formula	symmetry	case	theory	remark	m_e* [m0]	lab value
Li4GeO4	Cmcm	-	vdW-DF-cx	-	0.56	-
β-cristobalite SiO2	Fd-3m	+2.4% axial strain in the [001] direction	DFT (PBE)	-	0.58	SiO2 (amorphous): electron mass = 0.5 m_e (film, tunnelling effective mass, thermally grown thin oxide, Fowler-Nordheim tunnelling)
Hf3ZrS8	Amm2	-	SCAN	-	0.48	-
HfSnSSe3	P3m1	-	PBE+D3(BJ)	-	0.39	-
wurtzite GaN	P63mc	+2% biaxial strain in the (0001) plane, other dimensions held	r2SCAN meta-GGA	-	0.17	unstrained GaN (wurtzite, P63mc): electron mass = 0.2 m_e (at band edge)
SnSiO4	I-4	-	revPBE	-	0.73	-
Li2ZnSnSe4	I-4	(001)-plane biaxial strain: +2%, cell clamped out of plane	optB88-vdW	-	0.25	-
ordered Sc0.5Al0.5N	P4/mmm	(110)-plane biaxial strain: +1.6%, cell clamped out of plane	DFT-LDA	-	0.19	-
GeSiO2S2	C2	-	DFT (PBEsol)	doubtful	0.93	-
Cu2InAlO4	Imm2	-	DFT (PBE)	-	0.52	-
Pb2AlNbO6	Pmm2	+1.5% biaxial strain in the (001) plane	DFT-LDA	doubtful	0.51	-
SnSi2O6	C2	(100) in-plane biaxial strain of +1.2%	revPBE+D3(BJ)	-	0.59	-
LuScTa2O8	P2	-	r2SCAN meta-GGA	-	1.79	-
LaLuAl2O6	I-42m	-	PBE+D4	-	0.66	-
Pb4Zn2SeTe5	Pm	+1% axial strain in the [100] direction	DFT (PBE)	doubtful	0.33	-
vacancy-ordered double perovskite K2SnBr6	Fm-3m	-	DFT (PBEsol)	-	0.28	-
Si2GeN4	P21/m	-1% axial strain in the [010] direction	PBE+D3(BJ)	-	0.44	-
LiH2N	P42/ncm	-	r2SCAN meta-GGA	-	0.51	-
InGa3O6	Cm	at 6 GPa	DFT (PBEsol)	-	0.21	-
YAl3O6	R3	-	DFT (PBE)	-	0.41	-
cubic KCdF3	Pm-3m	-	WC	-	0.45	-
Ca2HfZrO6	Fm-3m	at p = 3 GPa	LAK	-	0.54	-
Tl3AsSe2S	Cm	uniaxial ε_[001] = +1.6%, ε_⊥ = 0	DFT (PBE)	-	0.36	-
W2MoO9	Cmmm	-	LDA+U	doubtful	0.22	-